Simulation summary

Formula & Symmetry & System & Method & Remark & Result \\
\hline
SnClI & Pnma & - & evGW0@PBEsol & - & calculated band gap E$_{g}$ 3.50 eV \\
Cu2Ga2Se3S & C2 & at 4 GPa & r²SCAN & without LO-TO splitting & top zone-centre optical mode 354 cm⁻¹ \\
Cd$_{3}$Pt$_{4}$Cu & I4/mmm, no. 139 & - & HSE & - & formation enthalpy -0.39 eV/atom \\
Ga$_{2}$AlNP$_{2}$ & Imm2, no. 44 & biaxially strained by -2% in the (001) plane & N12 & - & total energy per atom referenced to zero strain 7.308 meV per atom; mean biaxial stress (tension positive) -3.596 GPa \\
SrEuPt2Ge6 & Amm2 & - & PBEsol+U & - & average DOS within approximately ±0.2 eV of the Fermi level 0.308 states/eV per atom; spin polarisation in the vicinity of the Fermi level 0.05 %; largest atomic spin magnetic moment 6.721 μ_B \\
Co$_{3}$NiGa$_{4}$Ge$_{4}$ & I-42m, no. 121 & - & r²SCAN & not the ground state & calculated band gap E$_{g}$ 0.00 eV \\
CsRbBr$_{2}$F$_{2}$ & I4mm, no. 107 & under an applied pressure of 3 GPa & optPBE-vdW & - & average volume per atom 26.5 Å³ per atom \\
Ti2Ag & I4/mmm & +2% uniaxial strain along [100] & GGA-PBEsol & - & lowest optical phonon frequency at Γ (imaginary shown as negative) 134.7 cm⁻¹ \\
PdIn & P6$_{3}$/mmc, no. 194 & - & r²SCAN & - & lattice parameter along the a axis 4.075 angstrom; cell length c 5.630 angstrom; theoretical density 9.075 g cm⁻³; nearest-neighbor distance averaged over all atoms 2.742 angstrom \\
HfTiN$_{2}$S & I4mm, no. 107 & biaxially strained by -0.5% in the (001) plane & MS0 & - & average volume per atom 18.2 Å³ per atom \\
trirutile-type MgBi$_{2}$O$_{6}$ & - & +3% strain along [001], no Poisson relaxation & N12 & - & lowest optical phonon frequency at Γ (imaginary shown as negative) 53.07 cm⁻¹ \\
Cu$_{2}$Si & Fm-3m, no. 225 & same cell size and shape as Cu$_{2}$Ge & WC & without LO-TO splitting & top zone-centre optical mode 289 cm⁻¹ \\